[HSE06] 4H-SiC in P63mc, hexagonal, interstitial iron atom, spin magnetic moments of 2 and 1 μB in charge states 0 and -1, respectively (remark: from an extrapolated curve; such barriers missed their lab check, and real ones can be far lower): classical capture barrier from the configuration-coordinate curves (electron capture at charge 0) = 0.00 eV
[HISS] beta-Si3N4 in P63/m, hexagonal, magnesium on the silicon site neighboring a nitrogen vacancy, 3-coordinate N site, mean N–Si bond length 1.73 Å, spin-only moments 0 μB (charge +1) and 1 μB (charge 0) (remark: one charge is never the lowest (negative U); from an extrapolated curve; such barriers missed their lab check, and real ones can be far lower): classical capture barrier from the configuration-coordinate curves (electron capture at charge +1) = 0.72 eV
[HISS] monoclinic HfO2 in P21/c, Sr on Hf's site, net spin 1 μB at charge -1 and 0 μB at charge -2 (remark: one charge is never the lowest (negative U); the host also self-traps holes; from an extrapolated curve; such barriers missed their lab check, and real ones can be far lower): classical capture barrier from the configuration-coordinate curves (hole capture at charge -2) = 0.00 eV
[DD-r2SCAN] diamond cubic Si in Fd-3m, cubic, interstitial germanium atom, total magnetization (μB): 1 for q = +1, 0 for q = 0, metastable minimum for q = +1 (remark: one charge is never the lowest (negative U); one vibration describes it poorly; from an extrapolated curve; such barriers missed their lab check, and real ones can be far lower): classical capture barrier from the configuration-coordinate curves (electron capture at charge +1) = 0.46 eV, classical capture barrier from the configuration-coordinate curves (hole capture at charge 0) = 0.01 eV
[r2SCAN] low quartz (SiO2), interstitial potassium atom, spin magnetic moments of 0 and 1 μB in charge states +1 and 0, respectively (remark: one charge is never the lowest (negative U); one vibration describes it poorly; such barriers missed their lab check, and real ones can be far lower): classical capture barrier from the configuration-coordinate curves (hole capture at charge 0) = 2.03 eV
[HSE06] hexagonal GaN, nickel on the gallium site, spin magnetic moments of 3 and 2 μB in charge states 0 and -1, respectively (remark: from an extrapolated curve; such barriers missed their lab check, and real ones can be far lower): classical capture barrier from the configuration-coordinate curves (electron capture at charge 0) = 0.47 eV
[HSE06] β-Ga2O3 in C2/m, monoclinic, copper on the gallium site, 6-coordinate Ga site, mean Ga–O bond length 2.00 Å, spin-only moments 3 μB (charge +1) and 2 μB (charge 0) (remark: the host also self-traps holes; such barriers missed their lab check, and real ones can be far lower): classical capture barrier from the configuration-coordinate curves (hole capture at charge 0) = 0.10 eV
[HISS] ZnGaInO4 in P2/m, monoclinic, aluminum on the zinc site neighboring an oxygen vacancy, cation-ordered cell, O site with 3 In + 1 Zn neighbours and average bond length 2.12 Å, M = 0 μB at charge +3, M = 1 μB at charge +2 (remark: one charge is never the lowest (negative U); the pair isn't bound at some charges; from an extrapolated curve; such barriers missed their lab check, and real ones can be far lower): classical capture barrier from the configuration-coordinate curves (electron capture at charge +3) = 0.00 eV, Marcus capture barrier (electron capture at charge +3) = 0.01 eV, Marcus capture barrier (hole capture at charge +2) = 1.21 eV
[HISS] zinc-blende Si0.5Ge0.5, boron on the germanium site neighboring a silicon vacancy, ordered-alloy cell, N↑ − N↓ equivalent to 0 μB with defect charge +1 and 1 μB with defect charge 0 (remark: the carrier changes its orbital on the way; such barriers missed their lab check, and real ones can be far lower): classical capture barrier from the configuration-coordinate curves (hole capture at charge 0) = 0.02 eV